Calculated properties

a photodiode's simulation (drift-diffusion, with HSE06's gap and AMSET on r2SCAN's bands) run on Cu2S2Se2SiZn in C2, wavelength: 470, thickness: 400, diameter: 20, bias: 0.8, gap: HSE06, bands: semilocal finished: photodetector bandwidth = 23.75 GHz, quantum efficiency η at λ = 470 nm = 65 %, bandwidth-efficiency product (BEP) = 15.522 GHz, saturation photocurrent density = 5738.2 A/cm²
a photodiode's simulation (drift-diffusion, with HSE06's gap and AMSET on r2SCAN's bands) run on magnesium zinc oxide (MgZn4O5) in P3m1, wavelength: 443, thickness: 2000, diameter: 50, bias: 3, gap: HSE06, bands: semilocal finished: photodetector bandwidth = 7.41 GHz, quantum efficiency η at λ = 443 nm = 100 %, bandwidth-efficiency product (BEP) = 7.39 GHz, saturation photocurrent density = 458.6 A/cm²